- tetragonal FeSrK2O4 [I-4]: r2SCAN+U Vzz(O) -6.75 ×10²¹ V/m², O-site field-gradient asymmetry parameter 0.95, O quadrupolar coupling magnitude 4.18 MHz, highest ν_NQR(O) 1.11 MHz
- hexagonal Ag3Pd2Y [P6/mmm]: r2SCAN Vzz(Y) 10.5 ×10²¹ V/m², Y-site field-gradient asymmetry parameter 0.00, Vzz(Pd) -4.99 ×10²¹ V/m², Pd-site field-gradient asymmetry parameter 0.00, Pd quadrupolar coupling magnitude 79.7 MHz, highest ν_NQR(Pd) 23.9 MHz
- AgCuVO4 [Pnma]: r2SCAN+U Vzz(Ag) 8.21 ×10²¹ V/m², Ag-site field-gradient asymmetry parameter 0.35, Vzz(Cu) -17.1 ×10²¹ V/m², Cu-site field-gradient asymmetry parameter 0.16, Cu quadrupolar coupling magnitude 90.8 MHz, highest ν_NQR(Cu) 45.6 MHz
- La2GeO4Se [Pbcm]: r2SCAN Vzz(Ge) 6.20 ×10²¹ V/m², Ge-site field-gradient asymmetry parameter 0.13, Ge quadrupolar coupling magnitude 29.4 MHz, highest ν_NQR(Ge) 4.89 MHz, Vzz(Se) -3.10 ×10²¹ V/m², Se-site field-gradient asymmetry parameter 0.75
- monoclinic CaSr3N2 [C2/m]: r2SCAN+rVV10 Vzz(Ca) 2.32 ×10²¹ V/m², Ca-site field-gradient asymmetry parameter 0.20, Ca quadrupolar coupling magnitude 2.29 MHz, highest ν_NQR(Ca) 0.488 MHz
- Pu2Br3Cl [C2/m]: r2SCAN+U Vzz(Cl) -0.44 ×10²¹ V/m², Cl-site field-gradient asymmetry parameter 0.48, Cl quadrupolar coupling magnitude 0.871 MHz, highest ν_NQR(Cl) 0.452 MHz
- YNiGa [Pnma]: r2SCAN Vzz(Y) 2.97 ×10²¹ V/m², Y-site field-gradient asymmetry parameter 0.72, Vzz(Ni) 3.85 ×10²¹ V/m², Ni-site field-gradient asymmetry parameter 0.38, Ni quadrupolar coupling magnitude 15.1 MHz, highest ν_NQR(Ni) 7.72 MHz
- tetragonal PdNi2Hf [P4/mmm]: r2SCAN Vzz(Hf) 0.51 ×10²¹ V/m², Hf-site field-gradient asymmetry parameter 0.00, Hf quadrupolar coupling magnitude 41.6 MHz, highest ν_NQR(Hf) 8.91 MHz, Vzz(Ni) -3.82 ×10²¹ V/m², Ni-site field-gradient asymmetry parameter 0.64
- hexagonal Re3N [P-6m2]: r2SCAN Vzz(N) 1.32 ×10²¹ V/m², N-site field-gradient asymmetry parameter 0.00, N quadrupolar coupling magnitude 0.652 MHz, highest ν_NQR(N) 0.489 MHz
- monoclinic Cs6H5Br [C2/m]: r2SCAN+rVV10 Vzz(Br) -0.33 ×10²¹ V/m², Br-site field-gradient asymmetry parameter 0.75, Br quadrupolar coupling magnitude 2.49 MHz, highest ν_NQR(Br) 1.36 MHz
- orthorhombic CaSr2P2 [Ibam]: r2SCAN+rVV10 Vzz(Sr) -7.14 ×10²¹ V/m², Sr-site field-gradient asymmetry parameter 0.08, Sr quadrupolar coupling magnitude 52.6 MHz, highest ν_NQR(Sr) 8.77 MHz, Vzz(Ca) 2.23 ×10²¹ V/m², Ca-site field-gradient asymmetry parameter 1
- orthorhombic RhGaSe3 [Pnma]: r2SCAN+rVV10 Vzz(Ga) -0.86 ×10²¹ V/m², Ga-site field-gradient asymmetry parameter 0.82, Ga quadrupolar coupling magnitude 3.54 MHz, highest ν_NQR(Ga) 1.95 MHz, Vzz(Rh) 3.24 ×10²¹ V/m², Rh-site field-gradient asymmetry parameter 0.05
- MgCl2·12H2O [P21/c]: r2SCAN+rVV10 Vzz(Mg) -0.22 ×10²¹ V/m², Mg-site field-gradient asymmetry parameter 0.70, Mg quadrupolar coupling magnitude 1.04 MHz, highest ν_NQR(Mg) 0.290 MHz, Vzz(Cl) -1.20 ×10²¹ V/m², Cl-site field-gradient asymmetry parameter 0.91
- tetragonal LiCsBr2 [P4/nmm]: r2SCAN+rVV10 Vzz(Cs) 2.60 ×10²¹ V/m², Cs-site field-gradient asymmetry parameter 0.00, Cs quadrupolar coupling magnitude 0.215 MHz, highest ν_NQR(Cs) 0.046 MHz, Vzz(Li) -0.012 ×10²¹ V/m², Li-site field-gradient asymmetry parameter 0.00
- tetragonal PtFeMn2 [I-4m2]: r2SCAN Vzz(Fe) 8.80 ×10²¹ V/m², Fe-site field-gradient asymmetry parameter 0.00
- orthorhombic RhTi3C [Cmcm]: r2SCAN Vzz(Rh) -0.84 ×10²¹ V/m², Rh-site field-gradient asymmetry parameter 0.50, Vzz(C) -0.05 ×10²¹ V/m², C-site field-gradient asymmetry parameter 0.29